When monoclinic Hf<sub>0.5</sub>Zr<sub>0.5</sub>O<sub>2</sub>, space group P21/c, doped with lutetium (6.25% of cation sites) and containing 1.56% compensating oxygen vacancies (clamped to the polar phase's (001) plane at 0% biaxial strain, in its own lowest orientation, one quasi-random Hf15Zr15Lu2O63 cell) is calculated with GGA-PBEsol (remark: not checked against measurements), the shortest edge of the pseudocubic cell is 5.045 Å, the middle edge of the pseudocubic cell is 5.248 Å and the longest edge of the pseudocubic cell is 5.290 Å.
We ran GGA-PBEsol on ZrO<sub>2</sub>, tetragonal, S.G. P42/nmc, 6.25% of cation sites occupied by Ge (clamped to the polar phase's (001) plane at -3% biaxial strain, in its own lowest orientation, one quasi-random Zr30Ge2O64 cell) (remark: not checked against measurements) and found that its shortest edge of the pseudocubic cell is 4.882 Å, its middle edge of the pseudocubic cell is 5.121 Å and its longest edge of the pseudocubic cell is 5.250 Å.
When Y-doped, O-deficient tetragonal ZrO<sub>2</sub> (P42/nmc) with Y on 12.5% of cation sites and compensating vacancies on 3.12% of O sites (clamped to the polar phase's (001) plane at +2% biaxial strain, in its own lowest orientation, one quasi-random Zr28Y4O62 cell) is calculated with r²SCAN (remark: not checked against measurements; the tetragonal cell is distorted, and is tetragonal only on average), the shortest edge of the pseudocubic cell is 5.098 Å, the middle edge of the pseudocubic cell is 5.215 Å and the longest edge of the pseudocubic cell is 5.404 Å.
When Ce-doped m-Hf<sub>0.5</sub>Zr<sub>0.5</sub>O<sub>2</sub> (P21/c), 6.25 cat% Ce (clamped to the polar phase's (001) plane at -2% biaxial strain, in its own lowest orientation, one quasi-random Hf15Zr15Ce2O64 cell) is calculated with r²SCAN (remark: not checked against measurements), the shortest edge of the pseudocubic cell is 4.977 Å, the middle edge of the pseudocubic cell is 5.180 Å and the longest edge of the pseudocubic cell is 5.414 Å.
When Ba-doped, O-deficient tetragonal HfO<sub>2</sub> (P42/nmc) with Ba on 3.12% of cation sites and compensating vacancies on 1.56% of O sites (clamped to the polar phase's (111) plane at -1% biaxial strain, in its own lowest orientation, one quasi-random Hf31BaO63 cell) is calculated with GGA-PBEsol (remark: not checked against measurements; the tetragonal cell is distorted, and is tetragonal only on average), the shortest edge of the pseudocubic cell is 5.075 Å, the middle edge of the pseudocubic cell is 5.082 Å and the longest edge of the pseudocubic cell is 5.101 Å.
We ran r²SCAN on non-polar orthorhombic (Pbcn) HfO2 with uncompensated vacancies on 6.25% of the O sites (stress-free, Hf32O60 cell) (remark: not checked against measurements) and found that its shortest edge of the pseudocubic cell is 4.932 Å, its middle edge of the pseudocubic cell is 5.181 Å and its longest edge of the pseudocubic cell is 5.665 Å.
When monoclinic (P21/c) HfO2 with Lu on 18.8% of the cation sites and compensating vacancies on 4.69% of the O sites (stress-free, one quasi-random Hf26Lu6O61 cell) is calculated with GGA-PBEsol (remark: not checked against measurements), the shortest edge of the pseudocubic cell is 5.159 Å, the middle edge of the pseudocubic cell is 5.182 Å and the longest edge of the pseudocubic cell is 5.305 Å.
We ran LDA on tetragonal HfO<sub>2</sub>:Gd,Nb (P42/nmc, 12.5% Gd and 12.5% Nb relative to all cations) (stress-free, one quasi-random Hf24Gd4Nb4O64 cell) (remark: not checked against measurements) and found that its shortest edge of the pseudocubic cell is 5.049 Å, its middle edge of the pseudocubic cell is 5.064 Å and its longest edge of the pseudocubic cell is 5.112 Å.
When silicon-doped HfO<sub>2</sub>, orthorhombic, space group Pbcn (No. 60), 6.25% cation-site doping (clamped to the polar phase's (111) plane at +3% biaxial strain, in its own lowest orientation, one quasi-random Hf30Si2O64 cell) is calculated with GGA-PBEsol (remark: not checked against measurements), the shortest edge of the pseudocubic cell is 4.958 Å, the middle edge of the pseudocubic cell is 5.142 Å and the longest edge of the pseudocubic cell is 5.554 Å.
We ran r2SCAN+rVV10 on polar orthorhombic (Pca21) Hf0.5Zr0.5O2 with Mg on 3.12% of the cation sites and compensating vacancies on 1.56% of the O sites (clamped to the polar phase's (001) plane at -1% biaxial strain, in its own lowest orientation, one quasi-random Zr16Hf15MgO63 cell) (remark: not checked against measurements) and found that its shortest edge of the pseudocubic cell is 4.988 Å, its middle edge of the pseudocubic cell is 5.107 Å and its longest edge of the pseudocubic cell is 5.189 Å.
We ran HSE on Ce-doped m-Hf<sub>0.25</sub>Zr<sub>0.75</sub>O<sub>2</sub> (P21/c), 3.12 cat% Ce (stress-free, one quasi-random Zr24Hf7CeO64 cell) (remark: not checked against measurements) and found that its shortest edge of the pseudocubic cell is 5.159 Å, its middle edge of the pseudocubic cell is 5.200 Å and its longest edge of the pseudocubic cell is 5.332 Å.
When the antipolar Pbca phase of Hf<sub>0.5</sub>Zr<sub>0.5</sub>O<sub>2</sub> with Y substituted on 6.25% of the cation sites and 1.56% of the O sites vacant for charge compensation (clamped to the polar phase's (001) plane at +1% biaxial strain, in its own lowest orientation, one quasi-random Hf15Zr15Y2O63 cell) is calculated with r²SCAN (remark: not checked against measurements), the shortest edge of the pseudocubic cell is 5.010 Å, the middle edge of the pseudocubic cell is 5.117 Å and the longest edge of the pseudocubic cell is 5.331 Å.